Calculated properties

When Si2Cl6 adsorbed on a full inhibitor layer of (dimethylamino)trimethylsilane (bound by SiMe3(NMe2) + H* → SiC3H9* + C2H7N; 2.8 per nm²), less one molecule per cell, on OH-terminated amorphous SiO₂ (4.1 OH nm⁻²) (A = 1.45 nm² per cell) is calculated with transition-state theory on ωB97M-V//r2SCAN+rVV10 (remark: not checked against measurements; one patch of a glass that a learned potential made; the slab has a lower form; with estimated vibrations), the log10 of the first-order rate constant for molecular desorption in s⁻¹ at 250 °C is 11.9 and the log10 of the first-order rate constant for molecular desorption in s⁻¹ at 400 °C is 13.0.